At the r2SCAN+rVV10 level, amorphous Ga52Ge28Si20 oxide (remark: a learned potential made the glass) shows a clamped-ion relative permittivity of 2.97 and an ε$_{s}$ of 8.57. According to r2SCAN+rVV10, amorphous SiBNH (atomic ratio Si:B:N:H = 16:36:27:21, 2.786 g/cc) (remark: a learned potential made the glass; the glass is under strong stress) has a Cahill minimum lattice thermal conductivity at 300 K of 1.9 W/mK, a high-temperature limit of the Cahill-Pohl minimum thermal conductivity of 3.6 W/mK, a longitudinal sound speed c$_{L}$ of 11.4 km/s and a shear wave velocity of 6.54 km/s.